First-principles data

According to r²SCAN+rVV10, the etch step (*Cl)2(*N)GaCl → the surface without it + GaCl3(g) (GaCl3 leaving; once the site has reacted with 3 Cl2) on clean GaN(10-10) surface (0.99 nm² surface cell) (remark: not checked against measurements; it's only for a move to another site; the saddle may be that of another motion) has a reaction barrier height of 0.79 eV, a reverse barrier height (from an intermediate state) of 1.82 eV and an overall activation barrier including desorption (largest uphill energy difference from any state to a later one) of 3.09 eV. At the r²SCAN+rVV10//rev-vdW-DF2 level, the reaction SiH2I* → SiHI* + H* on Si-terminated NiSi2(111) (remark: not checked against measurements) shows a reaction energy for separately adsorbed reactants and products of 0.04 eV. At the RPBE//rev-vdW-DF2 level, the reaction SiH3OCH(CH2N(CH3)2)(CH3)* → dmap* + SiH3* on Ni/Si-terminated NiSi(010) (axes b < a < c) (dmap: 1-dimethylamino-2-propoxide) (remark: the saddle has no imaginary mode on a rigid slab; the barrier may be too low, as DFT didn't follow the whole path; it probably has a faster way to split) shows an apparent activation energy relative to the gas-phase reactant of 0.31 eV. At the LAK + Boltzmann transport with a constant mean free path level, Y3AlC (Pm-3m) (crystal structure from r2SCAN) (remark: the same calculation in r2SCAN missed its lab check; its Fermi surface is small, so slight doping could change this greatly) shows an ordinary Hall effect (OHE) coefficient at 295 K (weak field, negative for electrons) of -141 ×10⁻¹⁰ m³/C. According to r²SCAN+rVV10, the etch step (*N)2(*NH)HfF + HF(g) + H2O(g) → (*N)2HfF2···*NH2 + H2O(g) (HF adding across the Hf-N back bond (to *NH), with H2O as the proton's relay; Hf in place of the reacting Si atom; the site also has a dative bond to *NH) on β-Si3N4(0001) with 6.0 NH2 and 6.0 NH per nm² (1.50 nm² cell) has a ZPE correction to the activation energy from the adsorbed state of -0.08 eV, a change in zero-point energy from the separated reactants to the transition state of 0.13 eV, a ZPE contribution to E_coads of both molecules before reaction of 0.21 eV and a ΔE_ZPE (separated reactants → separated products) of 0.16 eV. At the r²SCAN+rVV10 level, Na adatom on free-standing single-layer hexagonal BN with an SW defect (adsorbed state for incidence from below) (remark: this method missed its lab check; the atom heals the defect) shows a z (mid-plane of the sheet = 0) of -3.63 Å. At the LC-ωPBE-D3(BJ)/SMD//B3LYP-D4 level, the Si-N bond-breaking reaction in wet etching of silicon nitride by aqueous HF plus H3O⁺ (cluster model Si(NH2)F2-N(SiH3)2) (reactants plus 3 explicit H2O, preformed etchant complex conc. 1 M, associative mechanism) (remark: this method missed its lab check) shows a G(reactant complex) − G(separated reactants) at 25 °C of 17.3 kJ mol⁻¹, a G_rel of the Si–F bond-forming, H-transfer transition state TS1 (25 °C, zero at separated reactants) of 20.6 kJ mol⁻¹, a relative Gibbs energy of intermediate 1 (adduct, 25 °C, separated reactants = 0) of -33.6 kJ mol⁻¹, a Gibbs free energy of TS2 (Si–O bond formation) relative to the separated reactants at 25 °C of -13.6 kJ mol⁻¹, a Gibbs energy ΔG of the 2nd intermediate (addition complex) relative to the infinitely separated reactants at 25 °C of -31.7 kJ mol⁻¹ and a relative Gibbs energy of the third transition state (hydrogen transfer, 25 °C, separated reactants = 0) of -22.4 kJ mol⁻¹. At the optB88-vdW//r²SCAN+rVV10 level, the reaction Ti(NMe2)4 → C8H23N4Ti* + H* (by C-H scission; Ti(NMe2)4 = tetrakis(dimethylamido)titanium) at a full inhibitor layer of acetic acid (bound by AcOH → C2H3O2* + ½ H2; 7.6 per nm²), less one molecule per cell, on bare Ru(0001) (1.57 nm² cell) (remark: not checked against measurements; a product has no bond to the surface, and might desorb) shows a reaction energy from the separated reactants to the adsorbed products of 0.05 eV. At the r²SCAN-D4//ωB97X-D3(BJ) level, the gas-phase dissociation TiCl(OMe) → Ti(OMe) + Cl (remark: not checked against measurements; a ground state's spin is unsure) shows a bond dissociation energy at 0 K of 5.30 eV. At the transition-state theory on HSE06-D3(BJ)//r²SCAN+rVV10 level, trimethoxy(propyl)silane adsorbed on model SiOCH: methylated a-SiO2, 2.8 Si-CH3 nm⁻², 1.4 OH nm⁻² (1.45 nm² supercell) (remark: not checked against measurements; one patch of a glass that a learned potential made; the slab may have a lower form) shows an activation energy for molecular desorption from the Arrhenius equation at 250 °C of 1.01 eV, a log10 of the rate coefficient for molecular desorption in s⁻¹ at 150 °C of 7.6, a log10 of the rate coefficient for molecular desorption in s⁻¹ at 250 °C of 9.9, a log10 of the rate coefficient for molecular desorption in s⁻¹ at 350 °C of 11.5 and a log10 of the rate coefficient for molecular desorption in s⁻¹ at 450 °C of 12.6. At the HSE06 ΔSCF level, an O atom (bonded to 1 Ga at 1.96 Å, 2 Zn at 1.98 to 2.12 Å and 1 In at 2.09 Å; 2.9 Å from the defect's centre; 2.8 Å into the amorphous InGaZnO4 from the interface) at an O vacancy with added 2 F (charge 0; 2.0 Å into the amorphous InGaZnO4 from the interface) in a stack of amorphous SiO2 on amorphous InGaZnO4 (model 2) (remark: atoms' shifts narrowly missed their lab check; one small model of the interface) shows an EB − ⟨EB⟩ for O 1s (average taken inside the amorphous InGaZnO4 without the defect) of -0.40 eV. At the HSE06 on r²SCAN geometries level, an In atom (neighbours O at 2.08, 2.09, 2.18, 2.39 and 2.53 Å; nearest metal Zn at 3.24 Å; 1.98 Å from the defect) with the most spin in its sphere at an O vacancy (charge +1; the missing O was bonded to 3 In; nearest metals In at 2.0 Å, In at 2.0 Å, In at 2.2 Å, Ga at 3.5 Å and Zn at 3.7 Å) in a-InGaZnO (In:Ga:Zn = 3:1:2) (remark: not checked against measurements; a learned potential made the glass; this method's Ga and In couplings were 30 to 70% too small in two measured radicals; the isotropic part lacks core polarization; this form is never the stable one in HSE06) shows an isotropic part of the ¹¹⁵In hyperfine tensor of 1914 MHz, a ¹¹⁵In hyperfine coupling tensor principal component (smallest in magnitude) of 1856 MHz, a middle eigenvalue of the In-115 hyperfine matrix (ordered by magnitude) of 1857 MHz and a largest-magnitude principal value of the ¹¹⁵In hyperfine tensor of 2029 MHz. According to r²SCAN ΔSCF on r²SCAN+rVV10 geometries, a surface Ru atom (bonded to H, 6 Al and 4 Ru; 0.1 Å above the adsorbate-free surface's top heavy atom) beside reacted SiH(NMe2)3 (split into C6H18N3Si (on Ru) and H (on Ru)) on clean RuAl(110) (adsorption density 1.00 nm⁻²) (remark: its lab check passed, but had no case like this; other products may be lower) has a Ru 3d5/2 BE shift from the substrate signal of -0.09 eV, an initial-state Ru 3d5/2 chemical shift referenced to the substrate signal of 0.03 eV and a final-state contribution to the Ru 3d5/2 core-level shift relative to the substrate peak of -0.12 eV. At the r²SCAN+rVV10//rev-vdW-DF2 level, *NH2N → *NH2 + *N over Ir(111) (remark: not checked against measurements) shows a reaction energy for separately adsorbed reactants and products of -1.24 eV. At the transition-state theory on r²SCAN+rVV10 level, the reaction O-H* + AlEt3 → O-AlEt2* + C2H6 (first ligand exchange) on hydroxylated α-Al2O3(0001), with 15.3 bridging OH per nm² (1.37 nm² cell) (remark: this method missed its lab check on barriers; a higher saddle may lie on the way) shows a log10 of the surface reaction rate constant in s⁻¹, starting from the adsorbed state, at 100 °C of 5.0, a log10 of the surface reaction rate constant in s⁻¹, starting from the adsorbed state, at 200 °C of 6.6, a log10 of the surface reaction rate constant in s⁻¹, starting from the adsorbed state, at 300 °C of 7.7 and a log10 of the surface reaction rate constant in s⁻¹, starting from the adsorbed state, at 400 °C of 8.4. According to PBEsol at r²SCAN's lattice, silicon incorporated on the hafnium sublattice adjacent to the copper interstitial in monoclinic HfO2 (P2_1/c) (charge +3, C1 symmetry, local vibrational mode: the only one, mainly a stretch of O-Si) (remark: its lab check passed, but had no case like this; may lie within the host's longitudinal optical band) has a harmonic vibrational wavenumber of 830 1/cm. At the r²SCAN ΔSCF level, S on Si's site in 4H-SiC (P63mc) (4H polytype, charge +2, on the Si site with 4 C at 1.88 to 1.89 Å, atom: S with 4 C at 1.80 Å, part of the defect) (remark: such values missed their lab check, which had only other elements) shows a S 2p binding energy minus that of sulfur substituting for carbon in charge state +2 of 3.14 eV, an initial-state S 2p binding-energy shift with respect to the S_C defect with charge +2 of 3.34 eV and a core-hole screening contribution to the S 2p binding-energy shift with respect to substitutional S_C with charge +2 of -0.20 eV. At the PBEsol + defect scattering theory level, off-center O on the V site in VSi2 (P6_222) (remark: not checked against measurements; only the initial slope, as a whole at.% may add far less) shows a Δρ0,avg/c in the dilute limit of 71.6 μΩ cm per at.%. According to collision theory for hard spheres 5 Å across, the gas-phase ligand exchange Cu(iPr-amd) + AlH3 → CuH + AlH2(iPr-amd) (iPr-amd: N,N'-diisopropylacetamidinate) (remark: not checked against measurements; no saddle was found, and the real rate may be far lower; the pair may be trapped as a complex) has an upper bound on log10(k∞/cm³ molecule⁻¹ s⁻¹) at 100 °C of -9.4, an upper bound on log10(k∞/cm³ molecule⁻¹ s⁻¹) at 200 °C of -9.3, an upper bound on log10(k∞/cm³ molecule⁻¹ s⁻¹) at 300 °C of -9.3 and an upper bound on log10(k∞/cm³ molecule⁻¹ s⁻¹) at 400 °C of -9.2. According to PBE0-D3(BJ), the gas-phase reaction Ti(MeCp)(OEt)3 → Ti(MeCp)(OEt)2 + OEt (remark: not checked against measurements) has a reaction enthalpy for bond cleavage at 298 K of 336.5 kJ mol⁻¹ and a reaction entropy ΔSr (298 K, 1 bar) of 208 J/(mol K). According to PBEsol on HSE06 geometries, nitrogen incorporated on the oxygen sublattice in cubic In2O3 (charge +3, spin 1, about C1 symmetry, nucleus: In with 5 O at 2.09 to 2.17 Å, 2.58 Å from the atom with the most spin) (remark: the isotropic part lacks core polarization) has a ¹¹⁵In isotropic hyperfine constant of -4.24 MHz and a ¹¹⁵In dipolar hyperfine coupling T (A∥ = A_iso + 2T) of 5.06 MHz. At the transition-state theory on rev-vdW-DF2//r²SCAN+rVV10 level, the reaction [C2F3O2]* + MoO2Cl2 → Cl* + [C2F3O2]MoO2Cl* at a full inhibitor layer of CF3COOH (bound by CF3COOH → C2O2F3* + ½ H2; 5.6 per nm²), less one molecule per cell, on clean TiN(100) (1.78 nm² periodic slab, gas held at 10 Pa) (remark: not checked against measurements; an unconfirmed saddle; with estimated vibrations) shows an Arrhenius activation energy of the reaction from the adsorbed state at 400 °C of 3.00 eV, a log k (base 10, k in s⁻¹) for the surface reaction from the adsorbed state at 400 °C of -9.3, a base-10 logarithm of the reverse rate coefficient in s⁻¹ at 400 °C of 7.3 and a log10 of forward reaction events per site per second at 400 °C, disregarding the reverse reaction of -15.0. At the transition-state theory on r²SCAN+rVV10 level, the etch step *WO2Cl + *Cl → WO2Cl2(g) (the W is an adatom, and takes Cl from the terrace) on W(110) with 3.5 Cl per nm² on its terrace (1.13 nm² cell) (remark: not checked against measurements; the products lie above the transition state) shows a decimal logarithm of the rate constant for surmounting the barrier (s⁻¹) at T = 25 °C of 4.1, a decimal logarithm of the rate constant for surmounting the barrier (s⁻¹) at T = 250 °C of 7.8 and a decimal logarithm of the rate constant for surmounting the barrier (s⁻¹) at T = 600 °C of 9.7. According to ωB97M-V//ωB97X-D3(BJ), the gas-phase dissociative ionization e⁻ + SiCl(OMe)2 → Si(OMe)2⁺ + Cl + 2 e⁻ (remark: not checked against measurements) has a 0 K thermochemical limit for the reaction of 11.20 eV. At the DFT (r2SCAN) level, Mo at the coincidence interface of Ru(0001) with O-terminated α-quartz SiO2(0001) (one solute atom per 0.82 nm², matched at 13:4 surface cells, rotated by 13.9°, SiO2 strained by -0.9% and -0.9%) (remark: not checked against measurements; an idealized interface, with no sites tried inside the SiO2; the fracture surfaces are metastable; the bare oxygen-rich face may have a lower form) shows a solute segregation energy to the free Ru fracture surface relative to a substitutional site in bulk Ru (negative if bound) of -0.35 eV. At the HSE06 (relaxed in HSE06) level, interstitial H in amorphous In-Ga-Zn oxide (In:Ga:Zn = 10:1:1) (Fermi level at the conduction band minimum, against ½H2) (remark: a learned potential made the glass; not checked against measurements) shows a std. dev. of formation energy over sites, q = +1 of 0.25 eV and a σ(E_form) over sites (q = -1, hydride only at q = -1) of 0.38 eV. According to scalar-relativistic CCSD(T), the C + Na system (two neutral atoms in free space) (CM-frame energies, classical scattering off the repulsive wall of the lowest electronic state found) (remark: not checked against measurements) has a σm at 100 eV of 1.53 Å², a σm at 300 eV of 0.775 Å², a σm at 1000 eV of 0.315 Å² and a σm at 3000 eV of 0.106 Å². At the r²SCAN+rVV10 level, the etch step *MoI3 + *I → MoI4(g) (the Mo is an adatom, and takes I from the terrace) on Mo(110) with 3.6 I per nm² on its terrace (1.12 nm² cell) (remark: not checked against measurements; the open-shell product is less sure) shows a net reaction energy after product desorption of 6.93 eV and a product desorption energy of 6.98 eV. According to HSE06 ΔSCF on r²SCAN+rVV10 geometries, a surface Zr atom (bonded to 6 O, and to N of the adsorbate; 0.9 Å below the adsorbate-free surface's top heavy atom; one of 2 alike) beside intact adsorbed HfCp(NMe2)3 on ZrO2(-111) (monoclinic, clean surface) (adsorption density 0.75 nm⁻²) (remark: its lab check passed, but had no case like this; its calibration, in a metal, may not carry over; less sure for a transition metal in a compound) has a Zr 3d5/2 core ionization energy (relative to the vacuum level of the surface with no adsorbate, calibrated using one experimental peak) of 186.45 eV. According to optB88-vdW//r²SCAN+rVV10, the reaction SiMe(NMe2)3 → C7H20N3Si* + H* (by C-H scission; SiMe(NMe2)3 = tris(dimethylamino)(methyl)silane) on clean (111) facet of Cu (0.88 nm² supercell) (remark: not checked against measurements) has a reaction energy from the separated reactants to the adsorbed products of -0.33 eV. At the harmonic transition-state theory on r²SCAN+rVV10//rev-vdW-DF2 level, the reaction SiIOH* → OH* + SiI* on Si-terminated tetragonal MoSi2(112) (remark: the same calculation in rev-vdW-DF2 missed its lab check on barriers; the surface itself rearranges; no saddle, as the path falls straight to the products; further bonds break past the saddle) shows a lg(k_rev/s⁻¹) at 300 °C, site-normalised, unit coverages of 8.2. According to ωB97M-V/SMD//B3LYP-D4, NH3-induced Si–Si bond scission in the silicon model cluster Si(SiH3)F2–SiH3 in the aqueous phase (3 additional explicit H₂O, etchant at 1 mol L⁻¹, associative reaction path) (remark: this method missed its lab check) has a G(reactant complex) − G(separated reactants) at 25 °C of 23.4 kJ mol⁻¹, a Gibbs energy of the first transition state relative to the separated reactants (Si-N forms and Si-O forms, 25 °C) of 60.6 kJ/mol, a relative Gibbs energy of intermediate 1 (adduct, 25 °C, separated reactants = 0) of 36.0 kJ mol⁻¹, a free energy of the second transition state (Si–Si bond breaking) with respect to the isolated reactants at 25 °C of 90.9 kJ mol⁻¹, a Gibbs energy of the 2nd intermediate with respect to the infinitely separated reactants at 25 °C (bond ruptured, new group attached to the centre) of 82.6 kJ mol⁻¹ and a ΔG of the product complex vs. separated reactants (25 °C) of -106.9 kJ mol⁻¹.